Calculations on ordered Mg0.2Cd0.8S in I-4m2, no. 119 with r2SCAN+rVV10 yield a bulk modulus B of 63 GPa. With r2SCAN+rVV10, we obtain for Ti3CBi in Pm-3m, no. 221 a bulk modulus B of 138 GPa. Calculations on α-Nb2C in Pnma, no. 62 with LDA yield a bulk modulus B of 249 GPa. With r2SCAN, we obtain for GaAl35As36 in P-3m1, no. 164 a bulk modulus B of 93 GPa. With r2SCAN, we obtain for In12V3WO28 in Imm2, no. 44 a bulk modulus B of 165 GPa. With r2SCAN, we obtain for Sc3Ni6Sn5 in Immm, no. 71 a bulk modulus B of 119 GPa. With r2SCAN+rVV10, we obtain for SrErF5 in P21/c, no. 14 a bulk modulus B of 85 GPa. With r2SCAN, we obtain for Li17RhTa18O36 in P-3m1, no. 164 a bulk modulus B of 174 GPa. Calculations on Ca3SiO5 in I4/mcm, no. 140 with r2SCAN yield a bulk modulus B of 107 GPa. Calculations on ordered CuIn0.75Al0.25Se2 in P1, no. 1 with r2SCAN yield a bulk modulus B of 64 GPa. Calculations on ScAsTe in P4/nmm with r2SCAN+D4 yield a bulk modulus B of 75 GPa. Calculations on TcIr2 in Cmcm with r2SCAN yield a bulk modulus B of 371 GPa.